Computed values

matlockite-type SrClF (P4/nmm), interstitial Cl, in the growth that favours it most / r2SCAN with HSE06 band edges (remark: further charges may be stable) / formation energy with Fermi level at valence band top (charge +1) 1.38 eV / formation energy with Fermi level at valence band top (charge 0) 4.03 eV / formation energy with Fermi level at valence band top (charge -1) 6.50 eV
Ag₃NbS₄ (P-43m, #215), Sᵢ, defect formation energy minimized over growth conditions / r2SCAN+rVV10 with HSE06 band edges (remark: further charges may be stable) / formation energy with Fermi level at valence band top (charge 0) 1.29 eV / formation energy with Fermi level at valence band top (charge -1) 3.40 eV / formation energy with Fermi level at valence band top (charge -2) 6.20 eV
MgZn₂(AsO₄)₂ (P2₁/c, #14), Mg(Zn), defect formation energy minimized over growth conditions / r2SCAN with HSE06 band edges / formation energy with Fermi level at valence band top (charge 0) -0.04 eV
orthorhombic diarsenic pentoxide, Va(As), 4a site (0.12, 0.65, 0.9), in equilibrium with the host's decomposition products / r2SCAN with HSE06 band edges (remark: further charges may be stable) / formation energy with Fermi level at valence band top (charge -5) 24.11 eV